With PBE, we obtain for Ge2O8SiSn (space group P3, no. 143) an electron band mass of 0.52 m_0.